Mg0.875V0.125S in Fm-3m, No. 225, random alloy; r2SCAN meta-GGA; mean sizes of spin moments in atomic spheres (V) 2.45 μB
LaV0.5Rh0.5O3 in P2_1/c, No. 14, random alloy; r²SCAN+U; mean sizes of spin moments in atomic spheres (V) 1.47 μB
GdTa0.75Nb0.25O4 in C2/c, No. 15, random alloy; r2SCAN meta-GGA; mean sizes of spin moments in atomic spheres (Gd) 6.87 μB
Ti1.5Cr0.5AlC in P6_3/mmc, No. 194, random alloy; r2SCAN meta-GGA; mean sizes of spin moments in atomic spheres (Cr) 1.46 μB
MgV0.5Cr1.5O4 in Fd-3m, No. 227, random alloy; r²SCAN+U; mean sizes of spin moments in atomic spheres (Cr) 2.43 μB; mean sizes of spin moments in atomic spheres (V) 1.52 μB
Mg0.5Mn0.5Se in F-43m, No. 216, random alloy; r²SCAN+rVV10; mean sizes of spin moments in atomic spheres (Mn) 4.27 μB
Zr0.857W0.143S2 in P-3m1, No. 164, random alloy; r²SCAN+rVV10; mean sizes of spin moments in atomic spheres (W) 0.30 μB
YTi0.625V0.375O3 in Pnma, No. 62, random alloy; r²SCAN+U; mean sizes of spin moments in atomic spheres (Ti) 0.35 μB; mean sizes of spin moments in atomic spheres (V) 2.04 μB
Cd0.938Ag0.062S in P6_3mc, No. 186, random alloy; r²SCAN+rVV10; mean sizes of spin moments in atomic spheres (Ag) 0.13 μB
Cu2V1.5As0.5O7 in C2/c, No. 15, random alloy; r2SCAN meta-GGA; mean sizes of spin moments in atomic spheres (Cu) 0.67 μB
CoPdMnAl in Fm-3m, random alloy; r2SCAN meta-GGA; mean sizes of spin moments in atomic spheres (Co) 1.41 μB; mean sizes of spin moments in atomic spheres (Pd) 0.25 μB; mean sizes of spin moments in atomic spheres (Mn) 3.58 μB; mean sizes of spin moments in atomic spheres (Al) 0.07 μB
Sr0.75Ba0.25Gd2O4 in Pnma, No. 62, random alloy; r2SCAN meta-GGA; mean sizes of spin moments in atomic spheres (Gd) 6.84 μB
Bi0.75Sc0.25FeO3 in R3c, No. 161, random alloy; r²SCAN+U; mean sizes of spin moments in atomic spheres (Fe) 3.88 μB
Al3.5Co0.5C3 in R-3m, random alloy; r2SCAN meta-GGA; mean sizes of spin moments in atomic spheres (Co) 1.58 μB
MoCoB in I4/mcm, No. 140, random alloy; r2SCAN meta-GGA; mean sizes of spin moments in atomic spheres (Co) 1.21 μB; mean sizes of spin moments in atomic spheres (Mo) 0.05 μB
CaRu0.25Rh0.75O3 in Pnma, random alloy; r2SCAN meta-GGA; mean sizes of spin moments in atomic spheres (Rh) 0.40 μB; mean sizes of spin moments in atomic spheres (Ru) 1.42 μB; mean sizes of spin moments in atomic spheres (O) 0.13 μB
Gd0.25La1.75Sn2O7 in Fd-3m, No. 227, random alloy; r2SCAN meta-GGA; mean sizes of spin moments in atomic spheres (Gd) 6.84 μB
Ba0.5Sr1.5CuO3 in Immm, No. 71, random alloy; r2SCAN meta-GGA; mean sizes of spin moments in atomic spheres (Cu) 0.44 μB
Ni0.5Fe0.5CO3 in R-3c, No. 167, random alloy; r²SCAN+U; mean sizes of spin moments in atomic spheres (Fe) 3.49 μB; mean sizes of spin moments in atomic spheres (Ni) 1.72 μB
CaFe2Cu2Al8 in I4/mmm, No. 139, random alloy; r2SCAN meta-GGA; mean sizes of spin moments in atomic spheres (Fe) 2.04 μB
FePd0.75Ni0.25 in P4/mmm, No. 123, random alloy; r2SCAN meta-GGA; mean sizes of spin moments in atomic spheres (Fe) 3.18 μB; mean sizes of spin moments in atomic spheres (Ni) 0.86 μB; mean sizes of spin moments in atomic spheres (Pd) 0.36 μB
Ti0.5Hf0.5CuSn in P6_3mc, No. 186, random alloy; r2SCAN meta-GGA; mean sizes of spin moments in atomic spheres (Ti) 0.43 μB
Ce0.5La0.5Fe2P2 in I4/mmm, random alloy; r2SCAN meta-GGA; mean sizes of spin moments in atomic spheres (Ce) 0.99 μB; mean sizes of spin moments in atomic spheres (Fe) 2.33 μB
V1.25Fe0.75O3 in R-3c, No. 167, random alloy; r²SCAN+U; mean sizes of spin moments in atomic spheres (V) 1.43 μB; mean sizes of spin moments in atomic spheres (Fe) 3.86 μB; mean sizes of spin moments in atomic spheres (O) 0.09 μB